Relaxed structures from a DFT study of F on O's site next to Ti on Mg's site in MgO (Fm-3m)

They can include metastable forms, forms that only their symmetry keeps from distorting, and reference structures, such as a clean host or a free molecule. Many lattices were held, and may come from another functional. Learned potentials proposed many of the starting structures, and made any amorphous part.

A supercell with the defect (1 F, 79 Mg, 79 O and 1 Ti atoms, net moment 3 μB), relaxed in HSE06:
160
Lattice="4.2038 8.4076 -8.4076 8.4076 8.4076 4.2038 8.4076 -8.4076 4.2038" pbc="T T T"
Mg 4.202 6.311 -6.31
O 6.301 6.34 -6.336
O 8.421 8.406 -6.292
Mg 6.316 8.463 -6.211
O 8.402 2.104 -4.213
Mg 10.484 2.108 -4.211
O 12.524 2.066 -4.216
Mg 4.201 4.203 -4.206
O 6.304 4.212 -4.214
Mg 8.405 4.209 -4.209
O 10.502 4.205 -4.212
O 4.205 6.31 -4.211
Mg 6.302 6.307 -4.201
O 8.402 6.308 -4.209
Mg 10.512 6.3 -4.209
O 6.303 8.406 -4.18
Mg 8.417 8.413 -4.191
O 10.515 8.405 -4.2
O 8.416 10.511 -4.187
Mg 10.507 10.51 -4.204
O 12.612 10.507 -4.201
O 10.505 12.61 -4.202
Mg 12.593 12.599 -4.206
O 12.593 14.702 -4.21
O 2.093 2.066 -2.189
Mg 6.314 0.006 -2.106
O 8.406 -0.001 -2.102
Mg 10.495 0.001 -2.096
O 12.623 0.001 -2.12
Mg 4.2 2.106 -2.092
O 6.321 2.102 -2.117
Mg 8.408 2.104 -2.108
O 10.502 2.097 -2.102
Mg 12.622 2.105 -2.108
O 4.203 4.204 -2.111
Mg 6.306 4.203 -2.104
O 8.409 4.205 -2.11
Mg 10.51 4.198 -2.112
O 12.605 4.203 -2.105
Mg 14.713 4.206 -2.093
O 16.82 4.209 -2.095
O 6.304 6.305 -2.106
Mg 8.405 6.303 -2.109
O 10.508 6.3 -2.112
Mg 12.613 6.302 -2.11
O 14.711 6.312 -2.094
O 8.405 8.407 -2.105
Mg 10.512 8.403 -2.112
O 12.614 8.406 -2.107
Mg 14.712 8.405 -2.104
Mg 8.407 10.513 -2.101
O 10.513 10.511 -2.105
Mg 12.614 10.508 -2.105
O 14.713 10.509 -2.105
Mg 10.508 12.615 -2.102
O 12.615 12.615 -2.106
Mg 14.71 12.606 -2.097
O 14.703 2.153 -1.956
F 1.89 -0.225 -0.212
Mg 6.31 -2.099 0.003
O 8.41 -2.105 0.001
Mg 10.51 -2.107 0.001
O 6.331 -0.001 0.003
Mg 8.413 -0.003 0.002
O 10.509 -0.003 -0.003
Mg 12.603 0.004 0.009
Mg 4.299 0.055 0.013
Ti 2.13 2.025 0.028
Mg 6.348 2.125 0
O 8.416 2.104 -0.001
Mg 10.509 2.102 -0.004
O 12.595 2.101 0.016
Mg 14.709 2.126 0.042
O 4.35 2.152 -0.009
Mg 4.213 4.205 0
O 6.33 4.224 -0.003
Mg 8.412 4.21 -0.006
O 10.509 4.201 -0.008
Mg 12.611 4.203 -0.001
O 14.708 4.226 0.028
Mg 16.809 4.201 0.002
Mg 6.305 6.304 -0.006
O 8.41 6.309 -0.009
Mg 10.509 6.289 -0.023
O 12.607 6.309 -0.001
Mg 14.709 6.306 0.004
O 16.808 6.304 0.003
Mg 18.895 6.289 -0.004
Mg 8.391 8.408 -0.021
O 10.509 8.395 -0.038
Mg 12.62 8.41 -0.015
O 14.71 8.407 0.002
Mg 16.804 8.403 -0.004
O 18.879 8.394 -0.005
Mg 20.89 8.396 -0.013
Mg 10.51 10.517 -0.025
O 12.619 10.507 -0.01
Mg 14.712 10.511 -0.002
O 10.511 12.614 -0.006
Mg 10.498 8.396 1.973
Mg 6.304 -4.204 2.102
O 8.411 -4.213 2.103
Mg 10.514 -4.222 2.113
Mg 4.199 -2.09 2.097
O 6.305 -2.102 2.097
Mg 8.413 -2.108 2.104
O 10.51 -2.103 2.097
Mg 12.608 -2.105 2.102
Mg 6.322 0.005 2.115
O 8.413 -0.002 2.104
Mg 10.508 -0.004 2.102
O 12.606 -0.001 2.102
Mg 14.707 -0.002 2.104
Mg 4.194 2.111 2.094
O 6.322 2.103 2.114
Mg 8.41 2.101 2.106
O 10.505 2.1 2.102
Mg 12.603 2.102 2.105
O 14.707 2.107 2.111
Mg 6.303 4.201 2.098
O 8.409 4.203 2.101
Mg 10.506 4.192 2.084
O 12.604 4.21 2.11
Mg 14.71 4.216 2.109
O 16.814 4.208 2.107
O 6.301 6.306 2.1
Mg 8.397 6.3 2.09
O 10.503 6.294 2.083
Mg 12.606 6.312 2.103
O 14.707 6.317 2.112
Mg 16.812 6.306 2.104
O 18.916 6.309 2.1
O 8.392 8.401 2.085
O 12.594 8.409 2.115
Mg 8.42 -4.222 4.204
O 10.526 -4.153 4.219
O 8.406 -2.103 4.2
Mg 10.512 -2.101 4.205
O 12.618 -2.096 4.201
Mg 8.41 -0.004 4.204
O 10.508 -0.001 4.202
Mg 12.607 -0.003 4.199
O 14.706 -0.001 4.195
Mg 10.506 2.095 4.202
O 12.606 2.102 4.201
Mg 14.709 2.104 4.201
O 16.806 2.101 4.191
O 10.505 4.186 4.201
Mg 12.615 4.199 4.204
O 14.706 4.213 4.206
Mg 16.818 4.202 4.205
Mg 10.491 6.197 4.187
O 12.581 6.34 4.202
Mg 12.606 -2.106 6.303
O 12.604 -0.001 6.301
Mg 14.693 -0.002 6.286
Mg 12.605 2.102 6.3
O 14.698 2.101 6.292
Mg 16.814 2.095 6.303
O 12.602 4.212 6.297
